Computed values

amorphous InGaZnO4 of low density (4.75 g/cm³), Ga atom (neighbours O at 1.81, 1.87, 1.90 and 1.93 Å; nearest metal Zn at 2.94 Å; 3.75 Å from the defect) at an O vacancy (charge +2; the missing O was bonded to 1 In and 2 Ga; nearest metals In at 2.0 Å, Ga at 2.7 Å, Ga at 3.0 Å, Ga at 3.2 Å and Ga at 3.7 Å); r2SCAN ΔSCF (remark: not checked against measurements; a learned potential made the glass; includes a lasting rearrangement of the glass; without the cell's charged background, about 0.2 eV higher per unit of positive charge); Ga 2p XPS binding energy shift vs. the mean over Ga atoms in the defect-free film 0.02 eV